{"compound": "Co1 F4 Fe1", "space_group": "Cmmm", "method": "LAK", "net magnetization [Bohr magnetons per atom]": 0.18}